{"compound": "ThCr2Si2-type SrCo2Si2", "space_group": "I4/mmm", "system": "(001) face, no spin", "method": "DFT-PBEsol", "E_surf [J m⁻²]": 1.23}
{"compound": "Ta2Ga2C", "space_group": "P63/mmc", "system": "(0001) face", "method": "DFT-r2SCAN", "E_surf [J m⁻²]": 1.75}